First-principles data

At the r2SCAN+rVV10 with HSE06 band edges level, magnesium incorporated on the tungsten sublattice (MgW) in 2H-tungsten(IV) sulfide (P6_3/mmc, no. 194) (in the growth limit that most favours this defect) (remark: further charges may be stable) shows a formation energy at the VBM for charge state +1 of 4.23 eV, a formation energy at the VBM for charge state 0 of 3.78 eV, a formation energy at the VBM for charge state -1 of 4.10 eV and a formation energy at the VBM for charge state -2 of 5.04 eV.